BLYP predicts that calcite-type gallium borate has a calculated min. direct gap of 3.690 eV. PBEsol gives 4H-germanium (space group P6_3/mmc, no. 194) ((10-10) biaxial strain, ε = +1.5%) a strain energy E_s of 4.881 meV per atom and an average in-plane stress (tensile positive) of 2.213 GPa. r2SCAN gives LaRh3Si2 (space group P6/mmm, no. 191) a ΔH_f of -1.08 eV atom⁻¹. EAM (force field) gives Co2CuAl3 (space group C2/m, no. 12) (remark: doubtful: it relaxed to a cell whose proportions differ from the given one's by over 8%) a lowest optical phonon frequency at Γ (imaginary shown as negative) of 87.92 cm⁻¹. PBE gives Sc3InN4 (space group Pm-3m) (-2.4% biaxial strain in the (001) plane, other dimensions held) (remark: doubtful) a one-third of the trace of the high-frequency dielectric tensor of 11.97 and an isotropically averaged refractive index n(λ → ∞) of 3.459. PBEsol gives ordered Hg0.25Zn0.75S0.5Se0.5 (space group Cm, no. 8) (-1.5% uniaxial strain parallel to [100]) a calculated bandgap of 0.48 eV. LDA gives a freestanding sheet of niobium diselenide (under an in-plane biaxial strain of +1.5%) a mean distance to the closest neighbouring atom of 2.586 Å, a vertical distance between the top and bottom atoms of 3.297 Å, a minimum distance from Se to its nearest neighbors of 2.586 Å and a longest Se–neighbour distance in the first coordination sphere of 2.586 Å. optB88-vdW gives Au3Ag4In5 (space group P3m1, no. 156) ((0001) biaxial strain, ε = -0.5%) a calculated bandgap of 0.00 eV.